At the HSE06 level, LaRhIn4Si2 (No. 123) shows a computed band gap of 0.0 eV.